Calculated properties

detailed balance with unit sticking on rev-vdW-DF2 predicts that Al(Me-amd)I2 on the Al/Ni-terminated NiAl(110) surface (Me-amd: N,N'-dimethylacetamidinate) (remark: this method missed its lab check on binding energies; some starts fell apart, so it may be short-lived) has a log10 of the rate constant for desorption in s⁻¹ at 200 °C of 2.5. detailed balance with unit sticking on r2SCAN+rVV10//rev-vdW-DF2 predicts that Al(C2H5)2(EtCp) adsorbed on Al/Ru-terminated RuAl(110) (remark: the same calculation in rev-vdW-DF2 missed its lab check on binding energies; an adsorbate's ring lies on the surface, and has nearly left its metal; the slab's lower magnetic state isn't used) has a log10 of the rate constant for desorption in s⁻¹ at 200 °C of -18.6, a log10 of the rate constant for desorption in s⁻¹ at 300 °C of -11.6 and a log10 of the rate constant for desorption in s⁻¹ at 400 °C of -6.6.